Computed values

Formula, System, Functional, Remark, Result
amorphous Ga-Zn oxide (Ga:Zn = 5:1), "O atom (neighbours Ga at 1.75 Å (which has 4 O), Ga at 1.78 Å (4 O)), defect-free, quenched sample 5, 1 eV broadening, energy scale calibrated to ZnO's measured peak", r2SCAN with a full core hole, such values missed their lab check; a learned potential made the glass, "O K-edge absorption onset at a cross section of 0.25 Mb 531.38 eV; center of gravity of the O K-edge absorption from 528 to 548 eV 538.53 eV; E_peak (O K-edge XAS, peak 1 of 5) 534.6 eV; energy position of oxygen K-edge XANES peak 2 of 5 536.8 eV; photon energy at the 3rd of 5 O K-edge absorption maxima 540.5 eV; location of the 4th of 5 maxima in the O K-edge absorption cross-section 544.5 eV"
"indium gallium oxide (amorphous, 2 In per 1 Ga)", "O atom (neighbours In at 2.04 Å (which has 4 O), In at 2.14 Å (6 O), In at 2.22 Å (6 O)), 1 eV broadening applied, energies calibrated with the experimental ZnO peak, for defect-free quenched realization 6 after reorganising to a lower-energy structure", r2SCAN with a full core hole, such values missed their lab check; a learned potential made the glass, "O K-edge absorption onset at a cross section of 0.25 Mb 530.90 eV; center of gravity of the O K-edge absorption from 528 to 548 eV 538.22 eV; E_peak (O K-edge XAS, peak 1 of 3) 532.6 eV; energy position of oxygen K-edge XANES peak 2 of 3 539.0 eV; photon energy at the 3rd of 3 O K-edge absorption maxima 544.5 eV"
low-density amorphous InGaZnO4 (5.24 g/cm³), "O atom (neighbours Zn at 1.92 Å (which has 4 O), In at 2.07 Å (4 O), In at 2.12 Å (4 O); 1.87 Å from the defect) at an O vacancy (charge +2; the missing O was bonded to 1 In, 1 Ga and 1 Zn; nearest metals Zn at 1.8 Å, In at 2.3 Å, Ga at 2.5 Å, Ga at 3.5 Å and In at 4.0 Å), 1 eV broadening, energies calibrated against the measured ZnO peak", r2SCAN with a full core hole, such values missed their lab check; a learned potential made the glass; includes a lasting rearrangement of the glass, "O K-edge absorption onset at a cross section of 0.25 Mb 531.58 eV; center of gravity of the O K-edge absorption from 528 to 548 eV 538.30 eV; E_peak (O K-edge XAS, peak 1 of 3) 532.9 eV; energy position of oxygen K-edge XANES peak 2 of 3 535.8 eV; photon energy at the 3rd of 3 O K-edge absorption maxima 545.9 eV"
amorphous phase of In-Ga-Zn-O with 1:4:1 cation stoichiometry, "O atom (neighbours Ga at 1.82 Å (which has 4 O), Ga at 1.87 Å (5 O), Zn at 1.94 Å (4 O)), defect-free, melt-quenched sample 6, broadened by 1 eV, energy scale aligned to the experimental peak of ZnO", r2SCAN with a full core hole, such values missed their lab check; a learned potential made the glass, "O K-edge absorption onset at a cross section of 0.25 Mb 532.25 eV; center of gravity of the O K-edge absorption from 528 to 548 eV 538.76 eV; E_peak (O K-edge XAS, peak 1 of 4) 535.6 eV; energy position of oxygen K-edge XANES peak 2 of 4 538.8 eV; photon energy at the 3rd of 4 O K-edge absorption maxima 541.7 eV; location of the 4th of 4 maxima in the O K-edge absorption cross-section 544.2 eV"
amorphous phase of In-Ga-Zn-O with 1:3:2 cation stoichiometry, "O atom (of a hydroxyl; neighbours Ga at 1.83 Å (which has 4 O), Zn at 1.92 Å (4 O); H at 0.981 Å; 0.98 Å from the defect) at interstitial H (charge +1; as a hydroxyl; nearest metals Ga at 2.4 Å, Zn at 2.6 Å, Ga at 2.7 Å, Ga at 2.9 Å and Zn at 3.0 Å), 1 eV broadening, energies calibrated against the measured ZnO peak", r2SCAN with a full core hole, such values missed their lab check; a learned potential made the glass, "O K-edge absorption onset at a cross section of 0.25 Mb 534.44 eV; center of gravity of the O K-edge absorption from 528 to 548 eV 539.78 eV; E_peak (O K-edge XAS, peak 1 of 2) 537.5 eV; energy position of oxygen K-edge XANES peak 2 of 2 545.5 eV"
"indium zinc oxide (amorphous, 2 In per 1 Zn)", "O atom (neighbours Zn at 1.97 Å (which has 4 O), Zn at 2.00 Å (4 O), In at 2.16 Å (6 O), In at 2.41 Å (5 O)), defect-free, melt-quenched sample 5, broadened by 1 eV, energy scale aligned to the experimental peak of ZnO", LAK with a full core hole on r2SCAN geometries, such values missed their lab check; a learned potential made the glass, "O K-edge absorption onset at a cross section of 0.25 Mb 531.48 eV; center of gravity of the O K-edge absorption from 528 to 548 eV 538.22 eV; E_peak (O K-edge XAS, peak 1 of 3) 533.6 eV; energy position of oxygen K-edge XANES peak 2 of 3 536.8 eV; photon energy at the 3rd of 3 O K-edge absorption maxima 545.0 eV"
"indium gallium oxide (amorphous, 3 In per 1 Ga)", "O atom (neighbours In at 2.08 Å (which has 5 O), In at 2.11 Å (6 O), In at 2.12 Å (6 O)), defect-free, melt-quenched sample 5, broadened by 1 eV, energy scale aligned to the experimental peak of ZnO", r2SCAN with half a core hole, such values missed their lab check; a learned potential made the glass, "O K-edge absorption onset at a cross section of 0.25 Mb 531.40 eV; center of gravity of the O K-edge absorption from 528 to 548 eV 538.48 eV; E_peak (O K-edge XAS, peak 1 of 3) 533.2 eV; energy position of oxygen K-edge XANES peak 2 of 3 535.5 eV; photon energy at the 3rd of 3 O K-edge absorption maxima 538.7 eV"
"gallium zinc oxide (amorphous, 1 Ga per 1 Zn)", "O atom (neighbours Ga at 1.79 Å (which has 4 O), Ga at 1.80 Å (4 O)), 1 eV broadening applied, energies calibrated with the experimental ZnO peak, for defect-free quenched realization 8 after reorganising to a lower-energy structure", r2SCAN with a full core hole, such values missed their lab check; a learned potential made the glass, "O K-edge absorption onset at a cross section of 0.25 Mb 531.71 eV; center of gravity of the O K-edge absorption from 528 to 548 eV 538.53 eV; E_peak (O K-edge XAS, peak 1 of 5) 532.9 eV; energy position of oxygen K-edge XANES peak 2 of 5 536.6 eV; photon energy at the 3rd of 5 O K-edge absorption maxima 539.1 eV; location of the 4th of 5 maxima in the O K-edge absorption cross-section 545.0 eV"
amorphous In-Ga-Zn oxide (In:Ga:Zn = 1:3:6), "O atom (neighbours Zn at 1.90 Å (which has 4 O), Zn at 1.97 Å (4 O), In at 2.11 Å (6 O)), defect-free, quenched sample 8, 1 eV broadening, energy scale calibrated to ZnO's measured peak", r2SCAN with half a core hole, such values missed their lab check; a learned potential made the glass, "O K-edge absorption onset at a cross section of 0.25 Mb 531.49 eV; center of gravity of the O K-edge absorption from 528 to 548 eV 538.40 eV; E_peak (O K-edge XAS, peak 1 of 2) 533.6 eV; energy position of oxygen K-edge XANES peak 2 of 2 536.4 eV"
amorphous In-Zn oxide (In:Zn = 1:2), "O atom (neighbours Zn at 1.96 Å (which has 4 O), Zn at 1.98 Å (4 O), Zn at 1.99 Å (4 O), In at 2.09 Å (5 O)), defect-free, quenched sample 4, 1 eV broadening, energy scale calibrated to ZnO's measured peak", LAK with a full core hole on r2SCAN geometries, such values missed their lab check; a learned potential made the glass, "O K-edge absorption onset at a cross section of 0.25 Mb 531.90 eV; center of gravity of the O K-edge absorption from 528 to 548 eV 538.59 eV; E_peak (O K-edge XAS, peak 1 of 3) 535.0 eV; energy position of oxygen K-edge XANES peak 2 of 3 537.6 eV; photon energy at the 3rd of 3 O K-edge absorption maxima 540.0 eV"
"indium zinc oxide (amorphous, 1 In per 5 Zn)", "O atom (neighbours Zn at 1.94 Å (which has 4 O), Zn at 2.02 Å (4 O), In at 2.11 Å (5 O), In at 2.31 Å (5 O); 2.4 Å from the defect) at an O vacancy (charge +2; the missing O was bonded to 2 In and 2 Zn; nearest metals Zn at 2.3 Å, Zn at 2.4 Å, In at 2.4 Å, In at 2.7 Å and Zn at 2.9 Å), 1 eV broadening, energies calibrated against the measured ZnO peak", LAK with a full core hole on r2SCAN geometries, such values missed their lab check; a learned potential made the glass, "O K-edge absorption onset at a cross section of 0.25 Mb 531.79 eV; center of gravity of the O K-edge absorption from 528 to 548 eV 538.37 eV; E_peak (O K-edge XAS, peak 1 of 3) 533.6 eV; energy position of oxygen K-edge XANES peak 2 of 3 539.0 eV; photon energy at the 3rd of 3 O K-edge absorption maxima 542.5 eV"
"gallium zinc oxide (amorphous, 1 Ga per 5 Zn)", "O atom (neighbours Zn at 1.87 Å (which has 4 O), Zn at 1.92 Å (5 O), Zn at 1.92 Å (4 O), Zn at 2.08 Å (5 O)), defect-free, melt-quenched sample 4, broadened by 1 eV, energy scale aligned to the experimental peak of ZnO", LAK with a full core hole on r2SCAN geometries, such values missed their lab check; a learned potential made the glass, "O K-edge absorption onset at a cross section of 0.25 Mb 532.12 eV; center of gravity of the O K-edge absorption from 528 to 548 eV 538.84 eV; E_peak (O K-edge XAS, peak 1 of 4) 534.8 eV; energy position of oxygen K-edge XANES peak 2 of 4 536.9 eV; photon energy at the 3rd of 4 O K-edge absorption maxima 541.3 eV; location of the 4th of 4 maxima in the O K-edge absorption cross-section 544.0 eV"
"indium gallium oxide (amorphous, 1 In per 1 Ga)", "mean spectrum of 64 random O atoms, defect-free, 1 eV broadening, energy axis calibrated against the measured ZnO peak", r2SCAN with half a core hole, such values missed their lab check; a learned potential made the glass, "O K-edge absorption onset at a cross section of 0.25 Mb 531.91 eV; center of gravity of the O K-edge absorption from 528 to 548 eV 538.85 eV; E_peak (O K-edge XAS, peak 1 of 2) 534.9 eV; energy position of oxygen K-edge XANES peak 2 of 2 538.3 eV"
amorphous In-Ga-Zn oxide (In:Ga:Zn = 2:3:1), "O atom (neighbours Ga at 1.96 Å (which has 5 O), Zn at 2.06 Å (5 O), In at 2.11 Å (5 O), In at 2.32 Å (5 O); 2.42 Å from the defect) at an O vacancy (charge +2; the missing O was bonded to 2 In, 1 Ga and 1 Zn; nearest metals In at 2.1 Å, Ga at 2.2 Å, In at 2.3 Å, Zn at 2.6 Å and In at 3.2 Å), 1 eV broadening, energy scale calibrated to ZnO's measured peak", LAK with a full core hole on r2SCAN geometries, such values missed their lab check; a learned potential made the glass, "O K-edge absorption onset at a cross section of 0.25 Mb 531.80 eV; center of gravity of the O K-edge absorption from 528 to 548 eV 538.32 eV; E_peak (O K-edge XAS, peak 1 of 2) 535.0 eV; energy position of oxygen K-edge XANES peak 2 of 2 537.4 eV"
amorphous phase of In-Ga-Zn-O with 4:2:3 cation stoichiometry, "O atom (neighbours Zn at 1.86 Å (which has 4 O), In at 2.04 Å (6 O), In at 2.05 Å (5 O)), defect-free, melt-quenched sample 6, broadened by 1 eV, energy scale aligned to the experimental peak of ZnO", r2SCAN with half a core hole, such values missed their lab check; a learned potential made the glass, "O K-edge absorption onset at a cross section of 0.25 Mb 531.70 eV; center of gravity of the O K-edge absorption from 528 to 548 eV 538.56 eV; E_peak (O K-edge XAS, peak 1 of 4) 533.9 eV; energy position of oxygen K-edge XANES peak 2 of 4 535.9 eV; photon energy at the 3rd of 4 O K-edge absorption maxima 538.2 eV; location of the 4th of 4 maxima in the O K-edge absorption cross-section 541.9 eV"
amorphous phase of In-Ga-Zn-O with 3:2:1 cation stoichiometry, "O atom (neighbours Ga at 2.02 Å (which has 5 O), In at 2.09 Å (5 O), In at 2.12 Å (4 O), In at 2.35 Å (6 O)), defect-free, melt-quenched sample 5, broadened by 1 eV, energy scale aligned to the experimental peak of ZnO", r2SCAN with half a core hole, such values missed their lab check; a learned potential made the glass, "O K-edge absorption onset at a cross section of 0.25 Mb 531.74 eV; center of gravity of the O K-edge absorption from 528 to 548 eV 538.58 eV; E_peak (O K-edge XAS, peak 1 of 4) 533.1 eV; energy position of oxygen K-edge XANES peak 2 of 4 535.9 eV; photon energy at the 3rd of 4 O K-edge absorption maxima 537.4 eV; location of the 4th of 4 maxima in the O K-edge absorption cross-section 539.8 eV"
amorphous phase of In-Ga-Zn-O with 1:1:4 cation stoichiometry, "O atom (neighbours Ga at 1.90 Å (which has 4 O), Ga at 1.93 Å (4 O), Zn at 2.04 Å (4 O), In at 2.33 Å (5 O); 3.16 Å from the defect) at an O vacancy (charge 0; the missing O was bonded to 2 In and 2 Zn; nearest metals In at 1.5 Å, Zn at 1.8 Å, Zn at 2.2 Å, Ga at 3.0 Å and In at 3.1 Å), 1 eV broadening, energies calibrated against the measured ZnO peak", LAK with a full core hole on r2SCAN geometries, such values missed their lab check; a learned potential made the glass, "O K-edge absorption onset at a cross section of 0.25 Mb 532.66 eV; center of gravity of the O K-edge absorption from 528 to 548 eV 538.71 eV; E_peak (O K-edge XAS, peak 1 of 2) 534.7 eV; energy position of oxygen K-edge XANES peak 2 of 2 539.2 eV"
amorphous In-Ga-Zn oxide (In:Ga:Zn = 2:1:1), "O atom (neighbours In at 2.08 Å (which has 6 O), In at 2.09 Å (6 O), In at 2.16 Å (6 O)), defect-free, quenched sample 8, 1 eV broadening, energy scale calibrated to ZnO's measured peak", LAK with a full core hole on r2SCAN geometries, such values missed their lab check; a learned potential made the glass, "O K-edge absorption onset at a cross section of 0.25 Mb 531.42 eV; center of gravity of the O K-edge absorption from 528 to 548 eV 538.07 eV; E_peak (O K-edge XAS, peak 1 of 2) 533.2 eV; energy position of oxygen K-edge XANES peak 2 of 2 538.2 eV"
amorphous Ga-Zn oxide (Ga:Zn = 2:1), "O atom (neighbours Ga at 1.83 Å (which has 4 O), Ga at 1.88 Å (4 O), Zn at 2.06 Å (4 O); 2.06 Å from the defect) at an O vacancy (charge +2; the missing O was bonded to 3 Ga; nearest metals Ga at 2.1 Å, Ga at 2.1 Å, Ga at 2.6 Å, Ga at 2.8 Å and Zn at 2.9 Å), 1 eV broadening, energy scale calibrated to ZnO's measured peak", r2SCAN with a full core hole, such values missed their lab check; a learned potential made the glass, "O K-edge absorption onset at a cross section of 0.25 Mb 532.46 eV; center of gravity of the O K-edge absorption from 528 to 548 eV 538.44 eV; E_peak (O K-edge XAS, peak 1 of 2) 534.1 eV; energy position of oxygen K-edge XANES peak 2 of 2 537.5 eV"
amorphous In-Zn oxide (In:Zn = 1:1), "O atom (neighbours Zn at 1.93 Å (which has 4 O), Zn at 1.97 Å (4 O), In at 2.11 Å (6 O), Zn at 2.11 Å (4 O)), defect-free, quenched sample 5, 1 eV broadening, energy scale calibrated to ZnO's measured peak", r2SCAN with half a core hole, such values missed their lab check; a learned potential made the glass, "O K-edge absorption onset at a cross section of 0.25 Mb 532.02 eV; center of gravity of the O K-edge absorption from 528 to 548 eV 538.64 eV; E_peak (O K-edge XAS, peak 1 of 2) 536.6 eV; energy position of oxygen K-edge XANES peak 2 of 2 538.3 eV"
"gallium zinc oxide (amorphous, 1 Ga per 2 Zn)", "O atom (of a hydroxyl; neighbours Ga at 1.90 Å (which has 4 O), Zn at 2.04 Å (4 O), Zn at 2.26 Å (5 O); H at 1.011 Å; 1.01 Å from the defect) at interstitial H (charge +1; as a hydroxyl; nearest metals Zn at 2.3 Å, Zn at 2.5 Å, Ga at 2.6 Å, Zn at 2.8 Å and Zn at 2.9 Å), 1 eV broadening, energies calibrated against the measured ZnO peak", LAK with a full core hole on r2SCAN geometries, such values missed their lab check; a learned potential made the glass, "O K-edge absorption onset at a cross section of 0.25 Mb 533.39 eV; center of gravity of the O K-edge absorption from 528 to 548 eV 539.77 eV; E_peak (O K-edge XAS, peak 1 of 2) 536.6 eV; energy position of oxygen K-edge XANES peak 2 of 2 539.6 eV"
"indium gallium oxide (amorphous, 1 In per 2 Ga)", "O atom (neighbours Ga at 2.02 Å (which has 5 O), In at 2.07 Å (5 O), In at 2.11 Å (5 O), Ga at 2.20 Å (5 O); 2.73 Å from the defect) at an O vacancy (charge 0; the missing O was bonded to 2 In and 2 Ga; nearest metals Ga at 1.5 Å, In at 1.9 Å, In at 2.3 Å, Ga at 2.5 Å and Ga at 3.4 Å), 1 eV broadening, energies calibrated against the measured ZnO peak", r2SCAN with half a core hole, such values missed their lab check; a learned potential made the glass, "O K-edge absorption onset at a cross section of 0.25 Mb 531.34 eV; center of gravity of the O K-edge absorption from 528 to 548 eV 539.12 eV; E_peak (O K-edge XAS, peak 1 of 3) 532.8 eV; energy position of oxygen K-edge XANES peak 2 of 3 534.8 eV; photon energy at the 3rd of 3 O K-edge absorption maxima 540.9 eV"
amorphous phase of In-Ga-Zn-O with 2:1:3 cation stoichiometry, "O atom (neighbours Ga at 1.86 Å (which has 4 O), Zn at 2.10 Å (4 O), Zn at 2.19 Å (4 O), In at 2.19 Å (5 O); 2.37 Å from the defect) at an O vacancy (charge 0; the missing O was bonded to 2 In, 1 Ga and 1 Zn; nearest metals In at 1.9 Å, In at 2.2 Å, Ga at 2.4 Å, Zn at 3.0 Å and Zn at 3.4 Å), 1 eV broadening, energies calibrated against the measured ZnO peak", r2SCAN with half a core hole, such values missed their lab check; a learned potential made the glass; includes a lasting rearrangement of the glass, "O K-edge absorption onset at a cross section of 0.25 Mb 531.29 eV; center of gravity of the O K-edge absorption from 528 to 548 eV 538.58 eV; E_peak (O K-edge XAS, peak 1 of 3) 534.9 eV; energy position of oxygen K-edge XANES peak 2 of 3 539.6 eV; photon energy at the 3rd of 3 O K-edge absorption maxima 545.6 eV"
"indium gallium oxide (amorphous, 1 In per 5 Ga)", "O atom (neighbours Ga at 1.81 Å (which has 4 O), Ga at 2.03 Å (6 O), Ga at 2.05 Å (5 O), Ga at 2.19 Å (5 O); 2.34 Å from the defect) at an O vacancy (charge +2; the missing O was bonded to 3 Ga; nearest metals Ga at 2.1 Å, Ga at 2.5 Å, Ga at 2.8 Å, Ga at 3.1 Å and Ga at 3.2 Å), 1 eV broadening, energies calibrated against the measured ZnO peak", r2SCAN with a full core hole, such values missed their lab check; a learned potential made the glass, "O K-edge absorption onset at a cross section of 0.25 Mb 532.62 eV; center of gravity of the O K-edge absorption from 528 to 548 eV 538.85 eV; E_peak (O K-edge XAS, peak 1 of 2) 534.7 eV; energy position of oxygen K-edge XANES peak 2 of 2 539.7 eV"
amorphous phase of In-Ga-Zn-O with 4:1:1 cation stoichiometry, "O atom (neighbours In at 2.19 Å (which has 5 O), In at 2.25 Å (5 O), In at 2.29 Å (5 O), In at 2.32 Å (6 O); 1.68 Å from the defect) at an O vacancy (charge +2; the missing O was bonded to 4 In; nearest metals In at 2.0 Å, In at 2.3 Å, In at 2.5 Å, In at 2.6 Å and In at 3.1 Å), 1 eV broadening, energies calibrated against the measured ZnO peak", LAK with a full core hole on r2SCAN geometries, such values missed their lab check; a learned potential made the glass; includes a lasting rearrangement of the glass, "O K-edge absorption onset at a cross section of 0.25 Mb 531.29 eV; center of gravity of the O K-edge absorption from 528 to 548 eV 537.95 eV; E_peak (O K-edge XAS, peak 1 of 3) 533.0 eV; energy position of oxygen K-edge XANES peak 2 of 3 538.7 eV; photon energy at the 3rd of 3 O K-edge absorption maxima 543.5 eV"
amorphous In-Ga-Zn oxide (In:Ga:Zn = 3:1:1), "O atom (neighbours Ga at 1.85 Å (which has 5 O), Ga at 1.95 Å (6 O), In at 2.16 Å (5 O)), defect-free, quenched sample 8, 1 eV broadening, energy scale calibrated to ZnO's measured peak", r2SCAN with half a core hole, such values missed their lab check; a learned potential made the glass, "O K-edge absorption onset at a cross section of 0.25 Mb 531.98 eV; center of gravity of the O K-edge absorption from 528 to 548 eV 538.98 eV; E_peak (O K-edge XAS, peak 1 of 4) 534.4 eV; energy position of oxygen K-edge XANES peak 2 of 4 537.0 eV; photon energy at the 3rd of 4 O K-edge absorption maxima 539.4 eV; location of the 4th of 4 maxima in the O K-edge absorption cross-section 541.6 eV"
amorphous phase of In-Ga-Zn-O with 1:1:2 cation stoichiometry, "O atom (neighbours Zn at 1.96 Å (which has 4 O), In at 2.03 Å (4 O), In at 2.07 Å (5 O)), defect-free, melt-quenched sample 8, broadened by 1 eV, energy scale aligned to the experimental peak of ZnO", r2SCAN with a full core hole, such values missed their lab check; a learned potential made the glass, "O K-edge absorption onset at a cross section of 0.25 Mb 530.75 eV; center of gravity of the O K-edge absorption from 528 to 548 eV 538.28 eV; E_peak (O K-edge XAS, peak 1 of 3) 532.6 eV; energy position of oxygen K-edge XANES peak 2 of 3 538.2 eV; photon energy at the 3rd of 3 O K-edge absorption maxima 545.3 eV"
amorphous phase of In-Ga-Zn-O with 3:1:2 cation stoichiometry, "O atom (of a hydroxyl; neighbours Ga at 1.86 Å (which has 5 O), In at 2.11 Å (6 O); H at 1.015 Å; 1.01 Å from the defect) at interstitial H (charge +1; as a hydroxyl; nearest metals Ga at 2.3 Å, In at 2.7 Å, In at 2.7 Å, In at 2.9 Å and In at 2.9 Å), 1 eV broadening, energies calibrated against the measured ZnO peak", LAK with a full core hole on r2SCAN geometries, such values missed their lab check; a learned potential made the glass; includes a lasting rearrangement of the glass, O K-edge absorption onset at a cross section of 0.25 Mb 533.57 eV; center of gravity of the O K-edge absorption from 528 to 548 eV 540.23 eV; O K-edge NEXAFS peak energy (sole peak) 539.9 eV
amorphous phase of In-Ga-Zn-O with 5:1:6 cation stoichiometry, "mean spectrum of 8 random O atoms, defect-free, melt-quenched sample 7, broadened by 1 eV, energy scale aligned to the experimental peak of ZnO", r2SCAN with a full core hole, such values missed their lab check; a learned potential made the glass, "O K-edge absorption onset at a cross section of 0.25 Mb 531.63 eV; center of gravity of the O K-edge absorption from 528 to 548 eV 538.34 eV; E_peak (O K-edge XAS, peak 1 of 2) 533.8 eV; energy position of oxygen K-edge XANES peak 2 of 2 537.9 eV"
"indium zinc oxide (amorphous, 1 In per 3 Zn)", "O atom (neighbours Zn at 2.06 Å (which has 3 O), In at 2.12 Å (5 O), In at 2.17 Å (5 O), In at 2.33 Å (6 O); 2.72 Å from the defect) at an O vacancy (charge 0; the missing O was bonded to 1 In and 3 Zn; nearest metals Zn at 1.6 Å, Zn at 1.8 Å, Zn at 1.8 Å, In at 2.6 Å and Zn at 3.1 Å), 1 eV broadening, energies calibrated against the measured ZnO peak", LAK with a full core hole on r2SCAN geometries, such values missed their lab check; a learned potential made the glass, "O K-edge absorption onset at a cross section of 0.25 Mb 531.17 eV; center of gravity of the O K-edge absorption from 528 to 548 eV 538.25 eV; E_peak (O K-edge XAS, peak 1 of 3) 532.8 eV; energy position of oxygen K-edge XANES peak 2 of 3 535.9 eV; photon energy at the 3rd of 3 O K-edge absorption maxima 540.7 eV"
a-In2O3, "O atom (neighbours In at 2.06 Å (which has 5 O), In at 2.07 Å (5 O), In at 2.07 Å (6 O); 2.51 Å from the defect) at an O vacancy (charge 0; the missing O was bonded to 4 In; nearest metals In at 1.9 Å, In at 2.0 Å, In at 2.4 Å, In at 2.5 Å and In at 3.6 Å), 1 eV broadening, energies calibrated against the measured ZnO peak", r2SCAN with a full core hole, such values missed their lab check; a learned potential made the glass; it may ionize in a larger cell, "O K-edge absorption onset at a cross section of 0.25 Mb 531.31 eV; center of gravity of the O K-edge absorption from 528 to 548 eV 538.30 eV; E_peak (O K-edge XAS, peak 1 of 4) 532.6 eV; energy position of oxygen K-edge XANES peak 2 of 4 536.7 eV; photon energy at the 3rd of 4 O K-edge absorption maxima 539.5 eV; location of the 4th of 4 maxima in the O K-edge absorption cross-section 543.3 eV"